Simulation summary

Within HSE06, a N dopant on a S site (next to 3 Cd) in PbCd₃S₄ in #8 (1 in every 16 substituted) (remark: doubtful: it includes the strain energy of another functional's geometry) is found to have a substitution energy of 3.55 eV.

Within rMS-RPBEl, a Li dopant on a Pd site in pyrite-type palladium dinitride (1 in every 16 substituted) is found to have a theoretical gap between filled and empty levels of 0.000 eV.